Calculated properties

Q: What does r2SCAN give for AlZn2CuIr2Zr3 in #38?
A: The ⟨V_Bader⟩(Zr) is 13.6 Å³, the ⟨V_Bader⟩(Ir) is 25.6 Å³, the ⟨V_Bader⟩(Cu) is 18.8 Å³, the ⟨V_Bader⟩(Zn) is 15.4 Å³ and the ⟨V_Bader⟩(Al) is 9.8 Å³.